Bi replacing Cu in CuAu-type CuInS2 (on 1 of 8 sublattice sites) was studied in r2SCAN, where its substitutional energy equals 2.45 eV.
The neutral Se vacancy in tetragonal Pd5SnSe (space group P4/mmm) (28-atom supercell, elemental reference states) was studied in WC (remark: doubtful: it includes the strain energy of another functional's geometry), where its defect formation energy equals 1.65 eV.
Within HSE06, trigonal Sn2NiF6 (10-10) (space group P-3) (10.1 Å thin film) is found to have a computed band-gap energy of 4.25 eV.
Within PBEsol, the (10-10) surface of Sc2RuAl3 (space group P63/mmc) (9.1 Å film) is found to have a workfunction of 3.62 eV.
orthorhombic KTlSe3 (110) (space group Cmc21) (6.0 Å thin film) was studied in HSE06, where its computed band-gap energy equals 2.42 eV.
Within r2SCAN+rVV10, Hg substituting for Ga in L12 Fe3Ga (space group Pm-3m) (1 in 8) is found to have a D(E) averaged from about 0.4 eV below to about 0.4 eV above EF of 0.499 states/eV per atom, a spin polarisation near the Fermi level of -48.92 %, a total magnetic moment per cell of 59.06 μ_B and a maximum local spin moment of 2.655 μ_B.
tetragonal TaRuCu2 (100) (space group I4/mmm) (5.4 Å thin film) was studied in N12, where its D(E) averaged from about 0.2 eV below to about 0.2 eV above EF equals 0.921 states/eV per atom.
orthorhombic WGe2 (001) (space group Pnma) (4.3 Å thin film) was studied in r2SCAN, where its workfunction equals 4.80 eV.
orthorhombic Bi2SeO6 (110) (space group Ccce) (8.0 Å thin film) was studied in SCAN+rVV10, where its computed band-gap energy equals 3.00 eV.
Within r2SCAN+rVV10, Fe replacing Ru in trigonal RuAgF6 (space group P-31c) (on 1 of 6 sublattice sites) is found to have a total magnetic moment per cell of 18 μ_B and a maximum local spin moment of 2.958 μ_B.
trigonal Ba2SH2 (space group P-3m1) was studied in PET-OMAD-S (machine-learned potential), where its Hill-averaged shear modulus GH equals 17.50 GPa, its VRH Young's modulus equals 45.14 GPa, its C11 equals 58.53 GPa, its C12 equals 21.75 GPa, its C13 equals 26.15 GPa and its C33 equals 57.21 GPa.
monoclinic SrPt2SnAs (010) (space group P21/m) (8.9 Å thin film) was studied in rMS-RPBEl, where its workfunction equals 3.83 eV.
orthorhombic CdPd17Te12 (space group Amm2) was studied in r2SCAN+SOC, where its D(E) averaged from about 0.4 eV below to about 0.4 eV above EF equals 0.502 states/eV per atom.
orthorhombic HgSe (110) (space group Pmn21) (7.8 Å thin film) was studied in TASK, where its computed minimum vertical band gap equals 1.440 eV. As measured, bulk HgSe (F-43m) has a band gap of 0.0 eV (zero-gap material).
A 2D form of monoclinic ordered HfSe1.5Te0.5 (space group Pm) (2-layer) was studied in r2SCAN+rVV10, where its computed minimum vertical band gap equals 0.345 eV.
A neutral F vacancy (next to 1 Li) in Li2CaHfF8 (space group I-4) (24-atom cell) was studied in r2SCAN, where its computed largest gap near EF equals 5.652 eV and its computed energy separation between the highest filled and lowest empty states equals 1.301 eV.
Within HSE06, a neutral C vacancy (site 1 of 2) in Hf4Ta2Al3C3 (space group C2/c) (24-atom cell) is found to have a D(E) averaged from about 0.4 eV below to about 0.4 eV above EF of 0.348 states/eV per atom.
Ge replacing As (next to 2 B) in orthorhombic InGaBAs3 (space group Imm2) (on 1 of 15 sublattice sites) was studied in r2SCAN+D3(BJ), where its substitutional energy equals 0.69 eV.
Hf replacing Zr in cubic ScZrRuFe (space group F-43m) (on 1 of 8 sublattice sites) was studied in SOGGA (remark: doubtful), where its D(E) averaged from about 0.4 eV below to about 0.4 eV above EF equals 0.985 states/eV per atom.
Within r2SCAN+rVV10, Se replacing B in tau-boride Co20Al3B6 (on 1 of 6 sublattice sites) is found to have a D(E) averaged from about 0.4 eV below to about 0.4 eV above EF of 0.821 states/eV per atom, a spin polarisation near the Fermi level of -53.60 % and a maximum local spin moment of 1.635 μ_B.
Within r2SCAN, the (010) surface of AgZnInTe3 (space group Cm) (4.5 Å film) is found to have a computed band-gap energy of 1.76 eV.
Within PBEsol, the (010) surface of Fe5Si (space group Cmmm) (11.8 Å film) is found to have a surface formation energy of 3.13 J/m².
Within r2SCAN, monoclinic In2Ga2As3Sb (010) (space group Cm) (10.6 Å thin film) is found to have a computed band-gap energy of 0.88 eV.
Within PBEsol, L12 Ni3Ge (space group Pm-3m) is found to have a formation energy from the elements of -0.34 eV atom⁻¹. As measured, it has a formation enthalpy of -117 kJ/mol.